Calculated properties

When Mg2ZnO3 (I4/mmm) is calculated with r2SCAN meta-GGA, the G-modulus is 113 GPa and the Young's modulus is 278 GPa. When LiAsO3 (Pnna) is calculated with r2SCAN+rVV10, the G-modulus is 104 GPa and the Young's modulus is 254 GPa. When Na3CuTe2 (Ibam) is calculated with r2SCAN meta-GGA, the G-modulus is 13 GPa and the Young's modulus is 33 GPa. When Ni6RhZn3Ga2 (P1) is calculated with r2SCAN meta-GGA, the G-modulus is 71 GPa and the Young's modulus is 189 GPa.